DFT results

According to r2SCAN+rVV10, Ag8Cd4Sn3ReSe12S4 [Cm] has a density of 5.80 g/cm^3, an E_compound − E_competing phases of 105 meV/atom and a cohesive energy per atom of 3.25 eV/atom.
According to r2SCAN+rVV10, monoclinic La2O3Y [#12] has a density of 7.19 g/cm^3, an E_compound − E_competing phases of 36 meV/atom, a cohesive energy per atom of 6.72 eV/atom and a D(EF) of 0.30 per eV per atom.
According to r2SCAN+rVV10, trigonal CdIn3Sr2 [#156] has a density of 5.99 g/cm^3, an E_compound − E_competing phases of 28 meV/atom, a cohesive energy per atom of 2.74 eV/atom and a D(EF) of 0.52 per eV per atom.
At the DFT (r2SCAN) level, tetragonal CoGa5Li [#123] shows a density of 6.51 g/cm^3, an E_compound − E_competing phases of 36 meV/atom, a cohesive energy per atom of 3.13 eV/atom and a D(EF) of 0.34 per eV per atom.
According to DFT (r2SCAN), tetragonal GeNb2 [#140] has a density of 8.40 g/cm^3, an E_compound − E_competing phases of 85 meV/atom, a cohesive energy per atom of 6.01 eV/atom and a D(EF) of 0.62 per eV per atom.
At the DFT (r2SCAN) level, tetragonal spinel Mn3O4 shows a density of 4.88 g/cm^3, an E_compound − E_competing phases of -55 meV/atom and a cohesive energy per atom of 5.09 eV/atom. As measured, it has a density of 4.84 g/cm³ (hausmannite (alpha)) and a cohesive energy of 3226.6 kJ/mol (enthalpy of atomisation at 298 K).
At the r2SCAN+rVV10 level, wurtzite MgTe shows a density of 3.77 g/cm^3, an E_compound − E_competing phases of -494 meV/atom and a cohesive energy per atom of 3.18 eV/atom. Experiment gives it a density of 3.81 g/cm³ (β, wurtzite). Experiment gives MgTe (phase not stated) a cohesive energy of 132 kcal/mol, or 2.86 eV per atom (four-coordinate structure).
At the DFT (r2SCAN) level, β′-MoO3 shows a density of 4.46 g/cm^3, an E_compound − E_competing phases of -33 meV/atom and a cohesive energy per atom of 5.61 eV/atom. In experiments on MoO3 (orthorhombic, Pnma), the density is 4.692 g/cm³. In experiments on MoO3 (rhombic, Pnma), the cohesive energy is 5.5367 eV per atom (0 K).
According to DFT (r2SCAN), MgZn [Pmma] has a density of 4.32 g/cm^3, an E_compound − E_competing phases of 43 meV/atom, a cohesive energy per atom of 1.67 eV/atom and a D(EF) of 0.27 per eV per atom.
According to DFT (r2SCAN), hexagonal Ca2Ge7Pd12 [#174] has a density of 8.92 g/cm^3, an E_compound − E_competing phases of 3 meV/atom, a cohesive energy per atom of 4.48 eV/atom and a D(EF) of 0.42 per eV per atom.
According to r2SCAN+rVV10, orthorhombic BCo [#63] (spin polarisation off) has a density of 7.64 g/cm^3, a cohesive energy per atom of 5.93 eV/atom and a D(EF) of 0.311 per eV per atom. In experiments on BCo (orthorhombic, Pnma), the density is 7.25 g/cm³.
According to DFT (r2SCAN), tetragonal Al3SiSr [#107] has a density of 3.08 g/cm^3, an E_compound − E_competing phases of 51 meV/atom, a cohesive energy per atom of 3.71 eV/atom and a D(EF) of 0.33 per eV per atom.
According to r2SCANh, monoclinic Cu16MoS32Sn7Zn8 [#8] has a density of 4.59 g/cm^3 and an E_compound − E_competing phases of 26 meV/atom.
At the r2SCAN+rVV10 level, Mg4Te3S [Pmm2] shows a density of 3.51 g/cm^3, an E_compound − E_competing phases of 44 meV/atom and a cohesive energy per atom of 3.37 eV/atom.
At the r2SCAN+rVV10 level, orthorhombic O3SrZn2 [#36] shows a density of 5.26 g/cm^3, an E_compound − E_competing phases of 34 meV/atom and a cohesive energy per atom of 4.42 eV/atom.
At the DFT (r2SCAN) level, Na3AgO2 [Ibam] shows a density of 4.00 g/cm^3, an E_compound − E_competing phases of -32 meV/atom and a cohesive energy per atom of 3.13 eV/atom.